Computed values

Q: What does r²SCAN give for Mg substituting for Pt in A15 Nb3Pt (space group Pm-3n) (1 in 8)?
A: The substitution energy is 2.39 eV.

Q: What does HSE give for a bismuth-on-cadmium substitution (site 1 of 2) in cadmium mercury telluride CdHg2Te3 (space group Pm, monoclinic) (1 in every 4 substituted) (remark: doubtful)?
A: The substitution energy is 2.17 eV.

Task: estimate the HSE result for a germanium-on-silver substitution in tetragonal AgGaS2 (1 in every 8 substituted) (remark: doubtful: it includes the strain energy of another functional's geometry).
Answer: substitution energy 2.69 eV

Q: What does PET-MAD-S 1.6 (machine-learned potential) give for a selenium-on-carbon substitution in rock-salt NbC (space group Fm-3m, cubic) (1 in every 16 substituted)?
A: The substitution energy is 1.80 eV.

Q: What does MACE-MPA-0 (machine-learned potential) give for a bromine-on-iodine substitution (site 2 of 2) in rubidium indium bismuth iodide Rb2InBiI6 (space group R3, rhombohedral) (1 in every 24 substituted)?
A: The substitution energy is -0.45 eV.

Q: What does GGA-PBEsol give for a gallium-on-tin substitution (site 1 of 2) in Sn6AsTe3S2 (space group C2/m, monoclinic) (1 in every 18 substituted)?
A: The substitution energy is 0.35 eV.

Q: What does DFT-LDA give for a palladium-on-yttrium substitution in AlB2-type YB2 (space group P6/mmm, hexagonal) (1 in every 18 substituted) (remark: doubtful: it includes the strain energy of another functional's geometry)?
A: The substitution energy is 1.95 eV.

Q: What does HSE give for a bismuth-on-antimony substitution in Al5NAs3Sb (space group P1, triclinic) (1 in every 4 substituted) (remark: doubtful: it includes the strain energy of another functional's geometry)?
A: The substitution energy is 0.66 eV.

Q: What does GGA-PBEsol give for Pd substituting for Rh in LiZrRhSn (space group F-43m) (1 in 8)?
A: The substitution energy is 1.12 eV.

Q: What does PET-OMat-S (machine-learned potential) give for a silicon-on-antimony substitution (7-fold site) in barium strontium tin antimonide Ba2SrSn2Sb4 (space group C2/m, monoclinic) (1 in every 16 substituted)?
A: The substitution energy is 0.79 eV.

Task: estimate the HSE result for an iron-on-gold substitution in A15 V3Au (1 in every 8 substituted).
Answer: substitution energy 0.64 eV

Task: estimate the rev-vdW-DF2 result for a tantalum-on-scandium substitution in intermetallic ScRhPt2 (space group P4/mmm, tetragonal) (1 in every 8 substituted) (remark: doubtful: it includes the strain energy of another functional's geometry).
Answer: substitution energy 0.41 eV

Task: estimate the SevenNet-0 (machine-learned potential) result for B substituting for Zn in ZnGeO3 (space group Pnma) (1 in 8).
Answer: substitution energy -0.43 eV

Task: estimate the r²SCAN result for a platinum-on-nickel substitution in manganese nickel nitride MnNiN2 (space group I-42d, tetragonal) (1 in every 8 substituted).
Answer: substitution energy 1.57 eV

Task: estimate the GGA-PBEsol result for a cobalt-on-platinum substitution (6-fold site) in rubidium platinum sulfide RbPt2S3 (space group R-3m, rhombohedral) (1 in every 8 substituted).
Answer: substitution energy 0.67 eV

Q: What does GGA-PBEsol give for a cadmium-on-indium substitution in intermetallic ScPt6In (space group P4/mmm, tetragonal) (1 in every 4 substituted)?
A: The substitution energy is 0.79 eV.